First-principles data

Q: What does rev-vdW-DF2 give for adsorbed CH2 on bare Cu(111) (non-dissociative adsorption, θ = 1.14 nm⁻²)?
A: The shortest bond from adsorbate C to surface Cu is 1.98 Å.